First-principles data

formula & space group & functional & remark & result \\
\hline
Sc2Ti2BiSb & I4mm & r²SCAN & - & lattice constant a 4.079 Å; lattice constant c 15.57 Å; density 6.620 g/cm³; mean distance to the nearest neighbour 2.915 Å \\
Sn3Pb & I-42d & GGA-PBEsol & doubtful: the k-mesh, or the interpolation on it, may be too coarse & density of states within about 0.2 eV of the Fermi level 0.526 states/eV per atom \\